Simulation summary

Calculations on zirconium zinc antimonide (Zr5ZnSb3) (P63/mcm) (r2SCAN-relaxed structure) with r2SCAN + Boltzmann transport with a constant mean free path (remark: not checked against measurements) yield a transverse orbital magnetoresistance Δρ/ρ at Bλ = 100 T nm (averaged over three axes) of 4.1 %, a transverse orbital magnetoresistance Δρ/ρ at Bλ = 1000 T nm (averaged over three axes) of 57 %, a three-axis-averaged longitudinal orbital magnetoresistance at Bλ = 100 T·nm of 1.9 % and a three-axis-averaged longitudinal orbital magnetoresistance at Bλ = 1000 T·nm of 21 %.
Calculations on YNi4As2 (P42/mnm) (r2SCAN structure) with r2SCAN+SOC + Boltzmann transport with a constant mean free path (remark: not checked against measurements) yield a transverse orbital magnetoresistance Δρ/ρ at Bλ = 100 T nm (averaged over three axes) of 3.8 %, a transverse orbital magnetoresistance Δρ/ρ at Bλ = 1000 T nm (averaged over three axes) of 68 %, a three-axis-averaged longitudinal orbital magnetoresistance at Bλ = 100 T·nm of 1.4 % and a three-axis-averaged longitudinal orbital magnetoresistance at Bλ = 1000 T·nm of 20 %.
Calculations on BaAu2In2 (Pnma) (r2SCAN structure, axes b < a < c) with r2SCAN+SOC + Boltzmann transport with a constant mean free path (remark: not checked against measurements) yield a transverse orbital magnetoresistance Δρ/ρ at Bλ = 100 T nm (averaged over three axes) of 6.9 %, a transverse orbital magnetoresistance Δρ/ρ at Bλ = 1000 T nm (averaged over three axes) of 140 %, a three-axis-averaged longitudinal orbital magnetoresistance at Bλ = 100 T·nm of 2.3 % and a three-axis-averaged longitudinal orbital magnetoresistance at Bλ = 1000 T·nm of 29 %.
Calculations on palladium indium arsenide (Pd5InAs) (P4/mmm) (r2SCAN-relaxed structure) with r2SCAN + Boltzmann transport with a constant mean free path (remark: not checked against measurements) yield a transverse orbital magnetoresistance Δρ/ρ at Bλ = 100 T nm (averaged over three axes) of 1.4 %, a transverse orbital magnetoresistance Δρ/ρ at Bλ = 1000 T nm (averaged over three axes) of 42 %, a three-axis-averaged longitudinal orbital magnetoresistance at Bλ = 100 T·nm of 0.28 % and a three-axis-averaged longitudinal orbital magnetoresistance at Bλ = 1000 T·nm of 10 %.